Simulation summary

amorphous SiO2 with 4.1 OH per nm², reaction O-H* + MoOF4 → O-MoOF3* + HF at a full inhibitor layer of bis(dimethylamino)dimethylsilane (bound by SiMe2(NMe2)2 + H* → SiC4H12N* + C2H7N; 2.1 per nm²), less one molecule per cell,, 1.45 nm² cell / r2SCAN+rVV10 (remark: one patch of a glass that a learned potential made; the reference layer relaxed to a lower form; the slab has a lower form) / Bader partial charge on the reacting Mo atom in the transition-state structure 3.00 e / Bader partial charge on the reacting F atom in the transition-state structure -0.75 e
uncovered (111) face of iridium, Cl atom (in Cl2Ga; bonded to Ga) of reacted GaCl3 (split into Cl2Ga (on Ir) and Cl (on Ir)), adsorbate coverage of 0.98 per nm² / RPBE ΔSCF on r2SCAN+rVV10 geometries (remark: its lab check passed, but had no case like this; other products may be lower) / Cl 2p3/2 binding energy (referenced to the Fermi level, calibrated to one measured line) 198.11 eV